Simulation summary

With r2SCAN+rVV10, we obtain for Cs2NpSe3 [#12] an average Bader charge of Cs of 0.77 e, an average Bader charge of Np of 1.93 e and an average Bader charge of Se of -1.16 e. Calculations on CuTi2O2(PO4)2 [#14] with r²SCAN yield a saturation magnetisation μ_0M_s of 0.066 T. Calculations on Sr3Hg2 [P4/mbm] with r²SCAN yield a L* value of 87, a redness (a*) of 2, a CIE 1976 b* coordinate of -5 and a chroma C* of 6. Calculations on Tl2CoI4 [#11] with r2SCAN+U+rVV10 yield a net spin moment of 0.0 μB per atom. Calculations on NaMgNpCl6 [P-31c] with HSE06 yield a computed E_gap of 3.9 eV. With r²SCAN, we obtain for ScAgAu2Zn2 [#164] a ρλ along the worst axis of 13.8 ×10⁻¹⁶ Ω m². With r²SCAN, we obtain for Zr5Rh2In4 [#55] an elastic constant C11 of 198 GPa, an elastic constant C12 of 74.1 GPa, an elastic constant C13 of 87.4 GPa, an elastic constant C22 of 205 GPa, an elastic constant C23 of 86.9 GPa and an elastic constant C33 of 170 GPa. Calculations on monoclinic ZrO2 with r²SCAN yield a CB effective mass m_e* at 6° from the a* direction of 1.1 m0, an effective mass of electrons along the crystallographic b axis of 1.5 m0 and an electron mass 6° off the c-axis of 7.3 m0. With r2SCAN+rVV10, we obtain for Tl4Nd3DyS8 [#166] an electron effective mass for density of states calculations of 1.2 m0, an effective density of states in the conduction band at 300 K of 3.3e+19 cm^-3, a splitting between the lowest and second-lowest conduction bands of 0.10 eV, an effective mass of holes of 0.36 m0, a m_h* (DOS) of 0.38 m0 and an effective DOS N_v (T = 300 K) of 5.8e+18 cm^-3. Calculations on ZnSc2VO6 [#1] with r2SCAN+U yield a mean V spin moment together with the spin it induces in its surroundings of 1 Bohr magnetons. When Al (Fm-3m) is measured, the shear modulus is 26 GPa (typical value), the Young's modulus is 69 GPa (bulk), the density is 2702 kg/m³ (300 K) and the bulk modulus is 70 GPa (typical value). When Al (phase not stated) is measured, the Poisson's ratio is 0.34 (polycrystal, 73 K, annealed). With r²SCAN, we obtain for Al [P4132] a shear modulus G of 20.5 GPa, a modulus of elasticity in tension of 56.7 GPa, a ν of 0.38, a D_calc of 2.72 g/cm³, a hydrostatic bulk modulus of 80.7 GPa and a universal elastic anisotropy index of 0.22. Calculations on Be3Mn4Ge3O12S [#218] with r2SCAN+U yield an electron effective mass for density of states calculations of 0.42 m0, an effective density of states in the conduction band at 300 K of 6.9e+18 cm^-3, a ΔE to next CB (same spin) of 1.59 eV, an effective mass of holes of 10 m0, a m_h* (DOS) of 14 m0 and an effective DOS N_v (T = 300 K) of 1.3e+21 cm^-3.